Simulation summary

crystal  space group  method  formation energy [eV per atom]
BeCd2HgSe4  Pmm2, orthorhombic  MACE-MPA-0+D3(BJ) (machine-learned potential)  -0.49